First-principles data

## gas-phase dissociative ionization e⁻ + Mg(NMe2)(OH) → Mg(OH) + NMe2⁺ + 2 e⁻
B2GP-PLYP-D3(BJ)//ωB97X-D3(BJ) results
remark: not checked against measurements; a ground state's spin is unsure; the ion is taken intact, though it has a lower isomer
minimum energy thermochemically required for the reaction at 0 K: 11.65 eV

## dissociative electron capture by gaseous ReO$_2$(OH) to form the ReO$_2$⁻ anion and neutral OH
r2SCAN-D4//ωB97X-D3(BJ) results
remark: not checked against measurements
minimum energy thermochemically required for the reaction at 0 K: 2.89 eV

## the gas-phase dissociative ionization e⁻ + Sb(OH)3 → Sb(OH)2⁺ + OH + 2 e⁻
ωB97M-V//ωB97X-D3(BJ) results
remark: not checked against measurements
minimum energy thermochemically required for the reaction at 0 K: 11.22 eV

## Pd(CO)⁻ formation from gaseous Pd(CO)$_2$ by electron-induced dipolar dissociation with loss of CO⁺
B2GP-PLYP-D3(BJ)//ωB97X-D3(BJ) results
remark: not checked against measurements
minimum energy thermochemically required for the reaction at 0 K: 15.01 eV

## gas-phase ion-pair formation e⁻ + GeCl3(NHtBu) → GeCl3⁻ + NHtBu⁺ (rearranged) + e⁻
r2SCAN-D4//ωB97X-D3(BJ) results
remark: not checked against measurements
minimum energy thermochemically required for the reaction at 0 K: 4.40 eV

## gas-phase dissociative electron attachment e⁻ + GeMe3(NEtMe) → GeMe2(NEtMe) + CH3⁻
PBE0-D3(BJ)//ωB97X-D3(BJ) results
remark: not checked against measurements
minimum energy thermochemically required for the reaction at 0 K: 3.23 eV

## reaction SiH$_2$FI(g) + e⁻ → SiHFI⁺(g) + H(g) + 2e⁻
ωB97M-V//ωB97X-D3(BJ) results
remark: not checked against measurements
minimum energy thermochemically required for the reaction at 0 K: 11.55 eV

## dissociative electron ionisation of isolated Ti(O)H$_2$ to TiH$_2$⁺ + O + 2e⁻ (cation rearranged)
CCSD(T)//ωB97X-D3(BJ) results
remark: not checked against measurements; a large triples correction
minimum energy thermochemically required for the reaction at 0 K: 14.41 eV

## the gas-phase dissociative ionization e⁻ + CuCl(SMe2) → CuCl + Me2S⁺ + 2 e⁻
PBE0-D3(BJ)//ωB97X-D3(BJ) results
remark: not checked against measurements
minimum energy thermochemically required for the reaction at 0 K: 10.25 eV

## gas-phase ion-pair formation e⁻ + Ta(NEtMe) → Ta⁻ + NEtMe⁺ (rearranged) + e⁻
CCSD(T)//ωB97X-D3(BJ) results
remark: not checked against measurements; an atom's spin-orbit lowering may be too small
minimum energy thermochemically required for the reaction at 0 K: 8.78 eV

## gas-phase electron-impact dissociative ionization e + WO(NH$_2$) → WO⁺ + NH$_2$ + 2e
CCSD(T)//ωB97X-D3(BJ) results
remark: not checked against measurements
minimum energy thermochemically required for the reaction at 0 K: 11.73 eV

## gas-phase dissociative ionization e⁻ + MoCl5(OMe2) → MoCl4(OMe2)⁺ + Cl + 2 e⁻
PBE0-D3(BJ)//ωB97X-D3(BJ) results
remark: not checked against measurements
minimum energy thermochemically required for the reaction at 0 K: 9.94 eV

## gas-phase dissociative electron attachment e⁻ + LaCl2(NMe2) → LaCl2 + NMe2⁻
CCSD(T)//ωB97X-D3(BJ) results
remark: not checked against measurements
minimum energy thermochemically required for the reaction at 0 K: 3.30 eV

## dissociative electron capture by CoCl$_2$(NH$_2$) in the gas phase giving CoCl$_2$ + NH$_2$⁻
ωB97M-V//ωB97X-D3(BJ) results
remark: not checked against measurements
minimum energy thermochemically required for the reaction at 0 K: 0.57 eV

## SbS⁻ formation by electron attachment to gas-phase SbS$_2$ with loss of a neutral sulfur atom
B2GP-PLYP-D3(BJ)//ωB97X-D3(BJ) results
remark: not checked against measurements
minimum energy thermochemically required for the reaction at 0 K: 0.73 eV

## the gas-phase dissociative electron attachment e⁻ + InH(NH3) → In(NH3)⁻ (as loosely held pieces) + H
ωB97M-V//ωB97X-D3(BJ) results
remark: not checked against measurements
minimum energy thermochemically required for the reaction at 0 K: 2.48 eV